[r2SCAN] lithium metagermanate (Cc): mean distance from the Li site to its first shell of neighbours = 1.923 Å
[r2SCAN] GaLi3P2O8 (C2/m): mean distance from the Li site to its first shell of neighbours = 2.073 Å
[PBEsol] AlLi3Ba2 (Cm): mean distance from the Li site to its first shell of neighbours = 3.000 Å
[PBEsol] Li3SiF7 (Cm): mean distance from the Li site to its first shell of neighbours = 2.329 Å